Calculated properties

Compound  Symmetry  Functional  Remark  Result
In2PbBi2  C2/m  PET-OMat-S (machine-learned potential)  -  volume 31 Å3/atom
Ba₂La₂Ag₂SeS₅  Cm  WC  -  m_h* (harmonic average over directions) 0.582 m0
SiS2  Pna21  CAM-B3LYP  -  calculated direct gap E_g,dir 7.320 eV
GaAlSe2  P-6m2  PET-OMAD-S+D3(BJ) (machine-learned potential)  without LO-TO splitting  top zone-centre optical mode 456 cm^-1